Computed values

Crystal  Symmetry  Functional  Remark  Density of states within about 0.2 eV of the Fermi energy [states/eV per atom]
Mg₅InGa  P4/mmm  r2SCAN+D3(BJ)  doubtful: the k-mesh, or the interpolation on it, may be too coarse  0.285